Calculated properties

r²SCAN gives C substituting for N (3-fold site) in V2SiN2S2 (P-6m2) (under -2.4% of biaxial strain in the (0001) plane (on the ordered crystal's own axes), 1 in 8) (remark: doubtful: it includes the strain energy of another functional's geometry) a substitution energy E_sub of 1.6 eV. r²SCAN predicts that a substitutional Ga impurity at the Zn site (GaZn) (site 2 of 2) in ordered Mg₀.₂Zn₀.₈O (I4/mmm, #139) (on 1 of 20 sublattice sites) has a unit-cell parameter a of 3.022 Å, a c of 21.32 Å, a ⟨d⟩ from the doped site to its 6 NNs of 2.033 Å and a relative variation of the volume per atom of 0.954 %. PBEsol gives the (110) surface of chalcopyrite AgInSe2 (I-42d) (6.4 Å film) an IP of 5.6 eV. LDA predicts that ZrTiSi4 (F222) has a near-Fermi-level density of states (DOS, window half-width ≈ 0.2 eV) of 0.349 states/eV per atom. PBEsol gives the (001) surface of CuCo₂ (P2/m, #10) (12.1 Å thick film) a specific surface energy of 2.0 J m-2. PBE predicts that VNbHf₆N₈ (P2/m, #10) has a net magnetic moment μ of 0.1 μB per atom. PBEsol gives a neutral Zr vacancy (4-fold site) in Zr3GeO8 (I-42m) (24-atom cell) an average displacement of first-nearest-neighbor atoms away from the defect site of 0.064 Å and a max. displacement of host atoms of 0.260 Å. RPBE predicts that Co₆ZrSi₂Ge₄ (P6̄m2, #187) (remark: doubtful: the average over energy may be far from the value at the Fermi level itself, and can even change the other way) has a near-Fermi-level density of states (DOS, window half-width ≈ 0.4 eV) of 0.638 states/eV per atom. HSE06@PBE predicts that wurtzite GaAs (P63mc) has a calculated band gap of 1.3 eV. In experiments on GaAs (zincblende, F-43m), the band gap is 1.4 eV. PBE gives the (0001) surface of C40 CrSi2 (P6222) (8.5 Å film) (remark: doubtful) an average nearest-neighbor distance of 2.399 Å, a geometric slab thickness excluding atomic radii of 6.481 Å and a minimum interatomic distance of 2.341 Å. PW91 predicts that As₂CrO₆ (P3̄1m, #162) has a net magnetic moment μ of 0.4 μB per atom. LDA predicts that the (100) surface of theta-Al2O3 (C2/m) (5.8 Å film) (remark: doubtful: it includes the strain energy of another functional's geometry) has a specific surface energy of 0.9 J m-2. As measured, Al2O3 (phase not stated) has a mean surface energy of 0.9 J/m². r²SCAN predicts that Ni substituting for Cu in PtCuAl3 (P3m1) (1 in 6) has a near-Fermi-level density of states (DOS, window half-width ≈ 0.4 eV) of 0.181 states/eV per atom. LDA predicts that the (110) surface of Cu₂Ni (Fm3̄m, #225) (5.6 Å thick film) has a specific surface energy of 1.7 J m-2. rVV10 gives a sheet of Bi3Sb2AsSe3Te6 (remark: doubtful) an IP of 5.6 eV. PET-OMat-S (machine-learned potential) gives CoNiB2 (Pmn21) a formation energy from the elements of -0.3 eV atom⁻¹. HSE06@PBE gives the (010) surface of ordered In₀.₅Al₀.₅GaS₃ (Cm, #8) (5.5 Å thick film) a calculated minimum direct band gap of 2.735 eV. PBEsol gives a (111)-oriented film of Pt₃Mn (thickness ≈ 9 Å) a unit-cell parameter a of 5.477 Å, an average nearest-neighbor distance of 2.697 Å and a thickness d from the bottommost to the topmost atom of 6.759 Å. LDA gives CsCl-type AlRu a near-Fermi-level density of states (DOS, window half-width ≈ 0.2 eV) of 0.788 states/eV per atom and an average vF of 5.625 10⁵ m/s. LDA predicts that the (112̄0) surface of Al₃CuAg (P3m1, #156) (4.2 Å thick film) has a calculated band gap of 0.0 eV. PBEsol gives the (110) surface of rock-salt TiN (8.9 Å thick film) a near-Fermi-level density of states (DOS, window half-width ≈ 0.2 eV) of 0.387 states/eV per atom. HSE06 predicts that the (110) surface of chalcopyrite ZnGeP2 (I-42d) (9.7 Å film) has an IP of 5.8 eV. MACE-MPA-0+D3(BJ) (machine-learned potential) predicts that AgNa₃C₂O₆ (P6̄m2, #187) has a highest Γ-point phonon frequency of the simulation cell of 1399 cm^-1. PBEsol predicts that Al substituting for Si (site 1 of 2) in SnGe3Si2N8 (Pm) (1 in 4) has a unit-cell parameter a of 8.021 Å, a lattice parameter b of 3.093 Å, a c of 8.137 Å, a ⟨d⟩ from the doped site to its 4 NNs of 1.860 Å and a relative variation of the volume per atom of 1.632 %.